First-principles data

1. (CH3)2NNH2 adsorbed on Rh(111) precovered with 1.9 acac per nm², 1.57 nm² cell, acac: acetylacetonate: RPBE//rev-vdW-DF2 (remark: the same calculation in rev-vdW-DF2 missed its lab check on clean surfaces) energy of adsorption (negative = exothermic) -0.10 eV
2. Al(Me-amd)(C2H5)2 adsorbed on Al/Cu-terminated θ-CuAl2(101), Me-amd: N,N'-dimethylacetamidinate: optB88-vdW//rev-vdW-DF2 (remark: the same calculation in rev-vdW-DF2 missed its lab check) energy of adsorption (negative = exothermic) -1.58 eV, ΔE_form (ref. Al(s), CH₄(g), NH₃(g), H₂(g)) 4.23 eV
3. H₂O on the (321) surface of molybdenum precovered with 6.3 iodine atoms per nm², periodic surface cell of 1.11 square nanometres: RPBE//rev-vdW-DF2 (remark: the same calculation in rev-vdW-DF2 missed its lab check on clean surfaces) energy of adsorption (negative = exothermic) -0.15 eV, weakening of adsorption relative to the clean surface (positive if weaker) 0.32 eV
4. RuOF₄ on the (0001) surface of ruthenium precovered with 11.8 silicon atoms per nm², periodic surface cell of 1.02 square nanometres: optB88-vdW//rev-vdW-DF2 (remark: the same calculation in rev-vdW-DF2 missed its lab check on clean surfaces; the surface itself rearranges; an adsorbed state may be short-lived; it may split as it lands; the layer has a lower arrangement that the search missed) energy of adsorption (negative = exothermic) -7.01 eV, weakening of adsorption relative to the clean surface (positive if weaker) -2.32 eV
5. adsorbed CH₄ on a bare α-Al₂O₃ (11̄02) surface, coverage 0.82 × 10¹⁴ cm⁻², molecular state: RPBE-D3//r2SCAN+rVV10 adsorption energy, defined as E(adsorbate/surface) − E(surface) − E(free adsorbate) -0.25 eV
6. H2O adsorbed on Al/Rh-terminated RhAl(110) precovered with 6.9 Al(CH3) per nm², 1.01 nm² cell: RPBE//rev-vdW-DF2 (remark: the same calculation in rev-vdW-DF2 missed its lab check on clean surfaces) energy of adsorption (negative = exothermic) 0.00 eV
7. adsorbed I atom on Co/Si-terminated CoSi(100) in the presence of preadsorbed Si (13.7 atoms nm⁻²), periodic surface cell of 1.17 square nanometres: r2SCAN+rVV10//rev-vdW-DF2 (remark: the same calculation in rev-vdW-DF2 missed its lab check on clean surfaces; the slab's lower magnetic state isn't used) energy of adsorption (negative = exothermic) -2.67 eV, weakening of adsorption relative to the clean surface (positive if weaker) 0.11 eV
8. adsorbed MoCl₅ on fluorinated bixbyite-phase In₂O₃(111) with a bridging F density of 3.4 nm⁻², coverage 0.56 × 10¹⁴ cm⁻², molecular state: ωB97M-V//r2SCAN+rVV10 (remark: not checked against measurements; at best metastable, as a reacted form is lower in r2SCAN+rVV10; a bond of the surface opens) adsorption energy, defined as E(adsorbate/surface) − E(surface) − E(free adsorbate) -2.50 eV
9. CF adsorbed on hydroxylated anatase TiO2(001), with 4.7 terminal OH per nm², coverage 0.78 per nm², intact: r2SCAN+rVV10 (remark: not checked against measurements; a self-trapped state could be lower; the gap nearly closes, so it's sensitive to the cell and method; the real surface's reconstruction is left out; at best metastable, as a reacted form is lower in r2SCAN+rVV10; a bond of the surface opens) adsorption energy, defined as E(adsorbate/surface) − E(surface) − E(free adsorbate) -3.22 eV
10. MgCp2 adsorbed on aminated monoclinic HfO2(001), with 3.8 bridging NH2 and 3.8 bridging OH per nm², coverage 0.95 per nm², intact: RPBE-D3//r2SCAN+rVV10 (remark: not checked against measurements; partly dissociated, with a bond stretched by over 18%; the surface is metastable, as it has a lower form) adsorption energy, defined as E(adsorbate/surface) − E(surface) − E(free adsorbate) -0.99 eV
11. aniline adsorbed on Ge(100)-(2×1), with one SH and one H on each dimer, and every SH on the same side of the row, coverage 0.78 × 10¹⁴ cm⁻², molecular state: r2SCAN+rVV10 (remark: not checked against measurements) adsorption energy, defined as E(adsorbate/surface) − E(surface) − E(free adsorbate) -0.66 eV
12. AlH(N(CH3)2)2 adsorbed on Al-terminated D023-ZrAl3(110): rev-vdW-DF2 (remark: this method missed its lab check) energy of adsorption (negative = exothermic) -3.05 eV, ΔE_form (ref. Al(s), CH₄(g), NH₃(g), H₂(g)) 0.60 eV